## copper germanium sulphide [Imm2], V_Ge^0 defect, Ge-rich
DFT (r2SCAN) results
remark: ends as Cu on Ge's site beside a vacancy of Cu
formation energy: 1.07 eV

## Ta2Zr3C5 [R-3m], V_Ta^0 defect, Ta-rich
DFT (r2SCAN) results
remark: ends as Zr on Ta's site beside a vacancy of Zr
formation energy: 5.74 eV

## gadolinium disilicate [P2_1/c], V_Si^0 defect, site 4e at 0.21 0.58 0.39, Si-rich
DFT (r2SCAN) results
formation energy: 11.80 eV

## L12 Co3Ti [Pm-3m], V_Ti^0 defect, Ti-rich
DFT (r2SCAN) results
remark: ends as Co on Ti's site beside a vacancy of Co
formation energy: 2.45 eV

## Sc5Pd4Ag [P4/mmm], neutral Ag vacancy, Ag-rich
DFT (r2SCAN) results
remark: ends as Pd on Ag's site beside a vacancy of Pd
formation energy: 0.97 eV

## C14 Ru2Sc, V_Sc^0 defect, Sc-rich
DFT (r2SCAN) results
remark: ends as Ru on Sc's site beside a vacancy of Ru
formation energy: 3.94 eV

## InSiTe [R-3m], V_In^0 defect, In-rich
r2SCAN+rVV10 results
remark: ends as another defect, in which one Si atom has moved into the empty site
formation energy: 1.36 eV

## Ru2InBa3O9 [P6_3/mmc], V_Ru^0 defect, Ru-rich
DFT (r2SCAN) results
remark: ends as In on Ru's site beside a vacancy of In
formation energy: 3.21 eV